{"formula": "a-InGaZnO (In:Ga:Zn = 4:2:3)", "case": "Zn atom (bonded to 4 O; 3.60 Å from the defect) at interstitial H (charge -1; as a hydroxyl; nearest metals Ga at 2.4 Å, Zn at 2.5 Å, Ga at 2.8 Å, Ga at 2.9 Å and In at 3.0 Å)", "xc": "LAK on r²SCAN geometries", "remark": "such values missed their lab check; a learned potential made the glass; it may ionize in a larger cell; metals trap two of the electrons, and in HSE06 such forms are almost never as stable as charge +1; includes a lasting rearrangement of the glass", "quadrupole coupling C_Q of ⁶⁷Zn [MHz]": -13.6}
{"formula": "CH2 on S's site in free-standing monolayer 2H-MoS2", "xc": "dielectric-dependent range-separated hybrid r²SCAN", "remark": "a charge is only barely stable; such values missed their lab check", "transition level above valence band (0/-1) [eV]": 2.75, "transition level below conduction band (0/-1) [eV]": 0.01, "transition level relative to the vacuum level (0/-1) [eV]": -3.91}
{"formula": "cubic Sr4Bi3", "sg": "I-43d, No. 220", "case": "r²SCAN geometry", "xc": "r²SCAN + SOC + Boltzmann transport with a constant mean free path", "remark": "not checked against measurements; without dispersion, so weakly bound layers or chains may lie too far apart", "transverse orbital magnetoresistance Δρ/ρ (averaged over three axes, with field times mean free path at 100 T nm) [%]": 3.9, "transverse orbital magnetoresistance Δρ/ρ (averaged over three axes, with field times mean free path at 1000 T nm) [%]": 68, "longitudinal orbital magnetoresistance Δρ/ρ (averaged over three axes, with field times mean free path at 100 T nm) [%]": 3.0, "longitudinal orbital magnetoresistance Δρ/ρ (averaged over three axes, with field times mean free path at 1000 T nm) [%]": 24}
{"formula": "Ta_4 cluster adsorbed on Ti(0001)", "case": "unreacted with the surface", "xc": "DFT (PBEsol)", "remark": "the same calculation in r2SCAN+rVV10 missed its lab check; the program warned about an electronic state; the slab's magnetism may be an artefact", "energy of the heaped or upright form less the flat-lying form [eV]": 1.85}
{"formula": "bare (100)-oriented silicon surface with asymmetric dimers in a primitive (2×2) pattern", "case": "Ge atom (in Cl2Ge; bonded to 2 Cl, and to Si of the surface) of reacted GeCl4 (split into Cl2Ge (on Si) and 2 × Cl (on Si)), adsorption density 0.85 nm⁻²", "xc": "r²SCAN ΔSCF on r²SCAN+rVV10 geometries", "remark": "not checked against measurements; a 3p hole stands in for the 3d one; other products may be lower", "initial-state part of the Ge 3d5/2 shift (relative to Ge bonded to 4 Cl in gaseous GeCl4) [eV]": -1.33}
{"formula": "beta-silicon nitride", "case": "defect pair of silicon-site germanium and the nitrogen vacancy, charge -2, spin 1/2, on the N site with 3 Si at a mean 1.74 Å, about Cs symmetry, nucleus: N with 3 Si at 1.73 to 1.74 Å, 3.52 Å from the atom with the most spin, mean of 2 alike", "xc": "PBEsol on HSE06 geometries", "isotropic ¹⁴N hyperfine coupling a [MHz]": 1.31, "axial ¹⁴N hyperfine coupling b (A∥ = a + 2b) [MHz]": 0.38, "quadrupole coupling eQVzz/h of ¹⁴N [MHz]": -2.10, "net spin on the atom (in its Voronoi cell) [electrons]": 0.011}
{"formula": "zinc-blende gallium phosphide", "sg": "F-43m, No. 216", "case": "gallium-site titanium", "xc": "DD-RSH-CAM", "remark": "this method missed its lab check on levels", "emission width at 300 K (hole capture at charge -1) [eV]": 0.21}
{"formula": "adsorbed HF on β-Ga2O3(010) after fluorination to 2.9 terminal plus 8.7 bridging F per nm²", "case": "molecular adsorption, coverage 0.73 nm⁻²", "xc": "ωB97M-V//r²SCAN+rVV10", "remark": "not checked against measurements; the surface is metastable, as it has a lower form", "adsorption energy (negative if bound) [eV]": -1.22}
{"formula": "clean Mo(110)", "case": "inhibitor layer of hexamethyldisilazane (bound by SiMe3(NHSiMe3) → SiC3H10N* + SiC3H9*), simulation cell cross-section 1.54 nm²", "xc": "optB88-vdW//r²SCAN+rVV10", "remark": "r2SCAN+rVV10 missed its lab check on layers' densities and losses", "reaction energy per added molecule (from 0 to 0.7 per nm²) [eV]": -2.21, "reaction energy per added molecule (from 0.7 to 1.3 per nm²) [eV]": -2.32, "reaction energy per added molecule (from 1.3 to 2 per nm²) [eV]": 0.76}
{"formula": "lone vanadium atom on a free-standing one-layer 1H-WSe2 membrane with one vacant Se column (two Se atoms missing)", "xc": "RPBE on r²SCAN+rVV10 geometries", "remark": "not checked against measurements", "barrier to pass through the sheet from where it lands [eV]": 1.97}
{"formula": "CO on unpassivated, bare Rh(111)", "case": "molecular adsorption, coverage 1.01 nm⁻²", "xc": "r²SCAN+rVV10", "net Bader charge on the adsorbate [e]": -0.35, "work function change on adsorption [eV]": 0.36}
{"formula": "zinc-blende InAs", "sg": "F-43m", "case": "interstitial F, charge -1", "xc": "DFT (r2SCAN)", "remark": "the host's gap nearly or wholly closes in this functional", "stretching force constant between F and In (the nearest In) [eV/Å²]": 0.0, "stretching force constant between F and In (the 2nd to 4th nearest In) [eV/Å²]": 0.0, "stretching force constant between F and As (the 6 nearest As) [eV/Å²]": 1.2}
{"formula": "amorphous Ta2O5 surface with an OH density of 4.7 nm⁻²", "case": "reaction AcOH* → AcOH at a full inhibitor layer of acetic acid (bound by AcOH + OH* → C2H3O2* + H2O; 3.9 per nm²), simulation cell cross-section 1.27 nm²", "xc": "transition-state theory on r²SCAN+rVV10", "remark": "this method missed its lab check on layers' densities and losses; an unconfirmed saddle; one patch of a glass that a learned potential made; the saddle may be that of another motion; the slab has a lower form; with estimated vibrations", "Arrhenius activation energy of the forward reaction (250 °C) [eV]": 1.04, "log10 of the prefactor of the forward reaction in s⁻¹ (250 °C)": 13.5, "log10 of the rate constant of the forward reaction in s⁻¹ (250 °C)": 3.5, "log10 of the reverse rate constant in s⁻¹ (250 °C)": 4.8}
{"formula": "aluminum nitride (AlN)", "sg": "P6_3mc, No. 186", "case": "ordered alloy with Sc on 1 of 6 Al sites, hexagonal wurtzite, P31m-symmetric Al5ScN6 cell with no net charge, stretched along [0001], free of lateral and shear stress", "xc": "DFT (PBEsol)", "remark": "not checked against measurements; earlier instabilities weren't tested", "ideal tensile strength (first peak of the true stress) [GPa]": 35.6, "engineering tensile strain at the peak stress [%]": 17.5, "change in the ideal tensile strength from the pure host's [%]": -13.4}
{"formula": "wurtzite BeO", "sg": "P63mc", "case": "interstitial Cu", "xc": "hybrid DFT (HSE06)", "remark": "this charge state isn't settled", "distance from the Cu atom to its nearest neighbour, O (charge -3) [Å]": 1.79, "distance from the Cu atom to its nearest neighbour, O (charge -4) [Å]": 1.91}
{"formula": "gas-phase Mo(CO)2(PH3) fragmentation yielding Mo(CO)(PH3) and CO", "xc": "CCSD(T)//ωB97X-D3(BJ)", "remark": "not checked against measurements; some of this molecule's thresholds have a large triples correction; a ground state's spin is unsure", "bond dissociation energy at 0 K [eV]": 2.55}